According to r2SCAN+rVV10, the ZrSeS homobilayer has a normal stiffness Kn of 59.2 GPa/nm, an interlayer shear stiffness of 16.3 GPa/nm and an interlayer gap between outermost atomic planes of 3.04 angstrom.